Simulation summary

We ran r²SCAN+D4 on La2S2BrI (Pmm2) (remark: doubtful) and found that its conduction-band effective mass is 2.43 m0.
We ran SOGGA on SnSiC (P-3m1) and found that its density of electronic states g(E) within roughly 0.2 eV on either side of the Fermi level is 0.136 states/eV per atom.
We ran DFT (LDA) on RbKAuSb (P21/m) and found that its formation enthalpy is -0.5 eV/atom.
We ran HISS on CaGeO (P4/nmm) and found that its density of electronic states g(E) within roughly 0.2 eV on either side of the Fermi level is 0.223 states/eV per atom.
When Hg3STe2 (Cc) is calculated with PET-MAD-S 1.6 (machine-learned potential), the polycrystalline shear modulus in the Voigt-Reuss-Hill approximation is 14.03 GPa, the Hill Young's modulus EH is 37.99 GPa, the maximum zone-centre phonon frequency ω_max of the modelled cell is 243.6 1/cm, the ν (Hill average) is 0.354, the polycrystalline longitudinal sound velocity is 2.842 km/s and the aggregate shear-wave velocity VS is 1.353 km/s.
When BaGa2Se2Te2 (Cccm) is calculated with r²SCAN+D3(BJ)-ATM (remark: doubtful: it includes the strain energy of another functional's geometry), the formation enthalpy is -1.1 eV/atom.
When MnAlO3 (R-3) is calculated with PBEsol+SOC (remark: not the ground state), the net magnetic moment μ is 0.8 μB/atom.
We ran v2-sregTM on Hf4GaP (I422) and found that its density of electronic states g(E) within roughly 0.2 eV on either side of the Fermi level is 0.386 states/eV per atom.
When Zn2SCl2 (P-3m1) is calculated with HSE06+BSE, the binding energy Eb of the lowest-energy direct exciton is 0.410 eV, the energy of the lowest optically active exciton is 2.802 eV and the n_BSE(589 nm) is 2.460.
When CaNi4O8 (R-3m) (-1.5% uniaxial strain along [0001]) is calculated with DFT (r2SCAN), the mean lateral strain ε_lat is 0.189 %.
We ran MN15-L on YRu2AlSi (I4mm) and found that its density of electronic states g(E) within roughly 0.2 eV on either side of the Fermi level is 0.285 states/eV per atom.
When Ta2WO8 (Cm) is calculated with HISS (remark: without LO-TO splitting), the ω_max(Γ) is 1042 1/cm.
When TiNb2Si2C5 (P3m1) is calculated with r²SCAN-L, the density of electronic states g(E) within roughly 0.2 eV on either side of the Fermi level is 0.373 states/eV per atom.
When MoIr2Al (P4/mmm) is calculated with hybrid DFT (HSE06), the calculated Eg is 0.0 eV.
We ran DFT (r2SCAN) on Ca4N2HCl (R-3m) and found that its formation enthalpy is -1.4 eV/atom.
We ran DFT (r2SCAN) on SnGe7C2 (I-4m2) and found that its lowest q = 0 optical phonon frequency ν_opt (minus sign if imaginary) is 42.95 1/cm.